Computed values

With r2SCAN, we obtain for a neutral tungsten-site vacancy (V_{W}) (site 1 of 2) in WN [P6_3/mmc] (32-atom host supercell, W-rich regime) an E_form of -0.55 eV.
With PET-MAD-S 1.6 (machine-learned potential), we obtain for a neutral nitrogen-site vacancy (V_{N}) (next to 2 Hf and 4 Zr) in HfZrN2 [P4/mmm] (32-atom simulation cell, with respect to the elemental phases) an E_form of 3.13 eV.
With PBE, we obtain for a neutral N vacancy (next to 1 Ge and 2 Si) in GeSi5N8 [I-4] (28-atom cell, from the pure elements) an E_form of 3.94 eV.
Calculations on neutral arsenic on the antimony site (As_{Sb}) in Ga4SbAs3 [P-43m] (32-atom simulation cell, with respect to the elemental phases) with LDA (remark: doubtful: it includes the strain energy of another functional's geometry) yield an E_form of -0.23 eV.
With PET-OMat-S+D3(BJ) (machine-learned potential), we obtain for a neutral Te vacancy (next to 4 Bi and 2 Sb) in Bi2Sb2STe5 [P-1] (30-atom cell, from the pure elements) an E_form of 1.66 eV.
With LDA, we obtain for a neutral H interstitial in hcp Li [P63/mmc] (48-atom cell, from the pure elements) (remark: doubtful: it includes the strain energy of another functional's geometry) an E_form of -0.79 eV.
Calculations on a neutral germanium-site vacancy (V_{Ge}) (site 3 of 4) in PbSiGe2 [P1] (32-atom simulation cell, with respect to the elemental phases) with PBE (remark: doubtful: it relaxed to a cell whose proportions differ from the given one's by over 8%) yield an E_form of 1.23 eV.
Calculations on a neutral niobium-site vacancy (V_{Nb}) in TaNbC [P3m1] (27-atom simulation cell, with respect to the elemental phases) with PBEsol yield an E_form of 5.37 eV.
Calculations on a neutral indium-site vacancy (V_{In}) (site 2 of 2) in In2GaSb3 [P3m1] (24-atom simulation cell, with respect to the elemental phases) with PBEsol yield an E_form of 2.13 eV.
With PBE, we obtain for a neutral Zr vacancy in HfZrTiN3 [P3m1] (24-atom cell, from the pure elements) an E_form of 2.51 eV.
Calculations on a neutral gallium-site vacancy (V_{Ga}) (site 3 of 6) in Ga6P5As [Cm] (36-atom simulation cell, with respect to the elemental phases) with PBE+D3(BJ) (remark: doubtful: it includes the strain energy of another functional's geometry) yield an E_form of 3.01 eV.
Calculations on a neutral sodium-site vacancy (V_{Na}) in K2NaCl3 [P-3m1] (biaxial ε_∥ = -1.2% in (0001) ({111} in cubic indices), 24 atoms/cell, μ_i from the pure elements) with PBE yield an E_form of 4.89 eV.
With SevenNet-0 (machine-learned potential), we obtain for a neutral scandium-site vacancy (V_{Sc}) in ScInN2 [R-3m] (28-atom simulation cell, with respect to the elemental phases) an E_form of 5.77 eV.
Calculations on a neutral interstitial lithium atom (Li_{i}) in NbWTe4 [P-6m2] (24-atom simulation cell, with respect to the elemental phases) with PET-MAD-S 1.6 (machine-learned potential) (remark: doubtful: it includes the strain energy of another functional's geometry) yield an E_form of -0.99 eV.
Calculations on a neutral Si vacancy in ZrSiO [P4/nmm] (24-atom cell, from the pure elements) with PBEsol yield an E_form of 0.99 eV.
Calculations on neutral molybdenum on the tungsten site (Mo_{W}) in TaWMo2N4 [P3m1] (32-atom simulation cell, with respect to the elemental phases) with PBE (remark: doubtful: it includes the strain energy of another functional's geometry) yield an E_form of -0.60 eV.
Calculations on neutral gold on the tin site (Au_{Sn}) (next to 3 Au and 3 Cu) in AuCuSn2 [P-6m2] (32-atom simulation cell, with respect to the elemental phases) with PBEsol (remark: doubtful) yield an E_form of 0.69 eV.
Calculations on a neutral K vacancy in K2TaNbO6 [P4/mmm] (40-atom cell, from the pure elements) with PBE yield an E_form of 4.05 eV.
Calculations on a neutral aluminum-site vacancy (V_{Al}) in AlB2N3 [Cmc2_1] (48-atom simulation cell, with respect to the elemental phases) with PBE yield an E_form of 5.80 eV.
Calculations on a neutral silicon-site vacancy (V_{Si}) (site 1 of 3) in HfTiZr2Si4O16 [C2] (24-atom simulation cell, with respect to the elemental phases) with PBE yield an E_form of 12.86 eV.
Calculations on a neutral arsenic-site vacancy (V_{As}) (next to 4 Ga) in Ga4AlAs2Sb3 [R3m] (30-atom simulation cell, with respect to the elemental phases) with PBE yield an E_form of 2.63 eV.
Calculations on neutral palladium on the gold site (Pd_{Au}) in PdAu [R-3m] (Pd-rich limit, 32-atom supercell under -0.5% (0001) biaxial strain ({111} of the parent cubic lattice)) with PBE (remark: doubtful: it includes the strain energy of another functional's geometry) yield an E_form of -0.06 eV.
With SevenNet-0 (machine-learned potential), we obtain for a neutral silicon-site vacancy (V_{Si}) (site 1 of 2) in GeSi2N4 [Cc] (28-atom simulation cell, with respect to the elemental phases) an E_form of 10.36 eV.
With PBE, we obtain for a neutral S vacancy (site 6 of 8) in TiMo2PtS8 [P3m1] (36-atom cell, from the pure elements) (remark: doubtful: it includes the strain energy of another functional's geometry) an E_form of 2.91 eV.
Calculations on a neutral sulfur-site vacancy (V_{S}) in TlInS2-II (28-atom simulation cell, with respect to the elemental phases) with revPBE (remark: doubtful: it includes the strain energy of another functional's geometry) yield an E_form of 2.02 eV.
With BLYP, we obtain for neutral hafnium on the tantalum site (Hf_{Ta}) in HfTa2NbC4 [C2/m] (32-atom simulation cell, with respect to the elemental phases) (remark: doubtful: it includes the strain energy of another functional's geometry) an E_form of -0.60 eV.
With r2SCAN, we obtain for neutral interstitial germanium (Ge_{i}) in GeSi15 [Cm] (48-atom host supercell, Si-rich regime) (remark: doubtful) an E_form of 1.33 eV.
With PBE, we obtain for a neutral nitrogen-site vacancy (V_{N}) (site 3 of 6) in InGa2Al3N6 [Cm] (24-atom simulation cell, with respect to the elemental phases) an E_form of 4.04 eV.
Calculations on a neutral sulfur-site vacancy (V_{S}) (site 4 of 5) in Hg2Zn3S5 [Cm] (30-atom simulation cell, with respect to the elemental phases) with LAK (remark: doubtful: it includes the strain energy of another functional's geometry) yield an E_form of 1.69 eV.
With PBE, we obtain for a neutral antimony-site vacancy (V_{Sb}) in FeSb3 skutterudite (32-atom host supercell, Fe-rich regime) an E_form of 2.05 eV.
Calculations on a neutral oxygen-site vacancy (V_{O}) in anatase-type ZrO2 (30-atom host supercell, Zr-rich regime) with PET-OMat-S (machine-learned potential) yield an E_form of 1.09 eV.
Calculations on neutral antimony on the gallium site (Sb_{Ga}) (site 1 of 2) in InGaAlSb2As [Pm] (24-atom simulation cell, with respect to the elemental phases) with LDA (remark: doubtful: it includes the strain energy of another functional's geometry) yield an E_form of 1.45 eV.